Computed values

Formula, Symmetry, System, Theory, Electronic permittivity by independent particles
Tl₂AgVS₄, Fddd, "gap: HSE06, wavelength: 589, thickness: 500", r2SCAN+rVV10 with independent particles and HSE06's gap, 7.45
Li₂Sn₃O₇, C2/m, "gap: HSE06, wavelength: 589, thickness: 500", r2SCAN+rVV10 with independent particles and HSE06's gap, 3.41
Sn2Ge5Te2I10, P-3m1, "gap: HSE06, wavelength: 589, thickness: 500", r2SCAN+rVV10 with independent particles and HSE06's gap, 10.15
NaSbS2, Pc, "gap: HSE06, wavelength: 589, thickness: 500", r2SCAN with independent particles and HSE06's gap, 8.33
LiMnF₄, P2₁/c, "gap: HSE06, wavelength: 589, thickness: 500", r2SCAN+U with independent particles and HSE06's gap, 2.44
BiGaO₃, Cm, "gap: HSE06, wavelength: 589, thickness: 500", r2SCAN+rVV10 with independent particles and HSE06's gap, 5.01
BaAlF5, P212121, "gap: HSE06, wavelength: 589, thickness: 500", r2SCAN with independent particles and HSE06's gap, 2.17
TlHg₂GaSe₄, I222, "gap: HSE06, wavelength: 589, thickness: 500", r2SCAN with independent particles and HSE06's gap, 7.05